Computed values

iron gallium aluminum silicide Fe35Ga2Al7Si26 [R-3, no. 148]; r²SCAN; rigidity modulus: 162 GPa; modulus of elasticity: 402 GPa
lithium zinc nitride Li13Zn4N7 [R-3m, no. 166]; r²SCAN; rigidity modulus: 53 GPa; modulus of elasticity: 129 GPa
PbBe2BPO7 [Pc, no. 7]; r²SCAN; rigidity modulus: 67 GPa; modulus of elasticity: 156 GPa
Be3GePN5 [Pna21, no. 33]; r²SCAN; rigidity modulus: 175 GPa; modulus of elasticity: 415 GPa
Na2Si25C24H15I [P1, no. 1]; r²SCAN; rigidity modulus: 35 GPa; modulus of elasticity: 87 GPa
BaHf2N3 [Cmcm]; r²SCAN; rigidity modulus: 51 GPa; modulus of elasticity: 135 GPa
Tm2YSiO5N [Cmc21, no. 36]; r²SCAN; rigidity modulus: 73 GPa; modulus of elasticity: 191 GPa
strontium niobium oxide Sr2Nb2O7 [Fd-3m, no. 227]; r²SCAN; rigidity modulus: 98 GPa; modulus of elasticity: 243 GPa
KPb2Cl5 [P21/c]; r²SCAN; rigidity modulus: 12 GPa; modulus of elasticity: 31 GPa; vs experiment: shear modulus = 11.1 GPa (G55, approximate), Young's modulus = 27 GPa (single crystal, E3, along axis 3, approximate)
double perovskite NiMnIn2O6; r2SCAN+U; rigidity modulus: 87 GPa; modulus of elasticity: 227 GPa
hafnium tin boride HfSnB [P-3m1, no. 164]; r²SCAN; rigidity modulus: 77 GPa; modulus of elasticity: 191 GPa
Sc2Mg2Ru intermetallic [I4/mmm, no. 139]; r2SCAN+rVV10; rigidity modulus: 39 GPa; modulus of elasticity: 97 GPa
cesium bismuth oxide CsBiO3 [Fd-3m, no. 227]; r2SCAN+rVV10; rigidity modulus: 50 GPa; modulus of elasticity: 128 GPa
CaBi4Si3O13 [P63, no. 173]; r²SCAN; rigidity modulus: 46 GPa; modulus of elasticity: 117 GPa
cesium aluminum telluride CsAlTe2 [I-42d, no. 122]; r2SCAN+rVV10; rigidity modulus: 11 GPa; modulus of elasticity: 28 GPa
CoPt2 intermetallic [I4/mmm, no. 139]; r²SCAN; rigidity modulus: 99 GPa; modulus of elasticity: 261 GPa
La4Co3WO12 [P21/c]; r2SCAN+U; rigidity modulus: 59 GPa; modulus of elasticity: 155 GPa
NiPd3AuHgAl3 [Amm2, no. 38]; r²SCAN; rigidity modulus: 32 GPa; modulus of elasticity: 91 GPa
magnesium iron oxide MgFeO2 [P21/c, no. 14]; r2SCAN+U; rigidity modulus: 92 GPa; modulus of elasticity: 233 GPa
CdS2O6F2 [P-3, no. 147]; r2SCAN+D4; rigidity modulus: 11 GPa; modulus of elasticity: 26 GPa
tantalum niobium carbide Ta5Nb3C4 [P21/m, no. 11]; r²SCAN; rigidity modulus: 143 GPa; modulus of elasticity: 363 GPa
strontium nickel gallium germanide SrNiGa2Ge [I4mm, no. 107]; r²SCAN; rigidity modulus: 38 GPa; modulus of elasticity: 98 GPa
AgCuReCl6 [R-3]; r2SCAN+rVV10; rigidity modulus: 10 GPa; modulus of elasticity: 26 GPa
Na5Nd4Cu(BO3)6 [Cm]; r²SCAN; rigidity modulus: 47 GPa; modulus of elasticity: 121 GPa
C40 NbGe2; r²SCAN; rigidity modulus: 116 GPa; modulus of elasticity: 278 GPa
Ta4Rh9Pt7 intermetallic [Pm, no. 6]; r²SCAN; rigidity modulus: 113 GPa; modulus of elasticity: 298 GPa
V3(PO4)2 [Cmce, no. 64]; r2SCAN+U; rigidity modulus: 87 GPa; modulus of elasticity: 218 GPa
yttrium magnesium silicide Y4Mg3Si2 [Amm2, no. 38]; r²SCAN; rigidity modulus: 29 GPa; modulus of elasticity: 74 GPa
La2O2Te [I4/mmm, no. 139]; r²SCAN; rigidity modulus: 36 GPa; modulus of elasticity: 92 GPa
Ba2Sc8Ir5Cu3 intermetallic [I4/mmm, no. 139]; r²SCAN; rigidity modulus: 22 GPa; modulus of elasticity: 53 GPa
Hf8Ge3Si5O32 [P-4, no. 81]; r²SCAN; rigidity modulus: 113 GPa; modulus of elasticity: 294 GPa
hafnium titanium nitride HfTi3N4 [Cmmm, no. 65]; r²SCAN; rigidity modulus: 190 GPa; modulus of elasticity: 467 GPa